PBEsol run on NiAs-type ZrTe in #194, point defect Pb_Zr, 1 out of 18 finished: lattice parameter a = 3.734 Å, c lattice constant = 7.882 Å, average bond length at the dopant site (6 nearest neighbors) = 3.069 Å, per-atom volume change ΔV/V0 = 2.266 %
PBE run on ordered Mg0.5Zn0.5Si0.5Ge0.5O3 in #146 finished: mean atomic volume = 9.7 Å^3/atom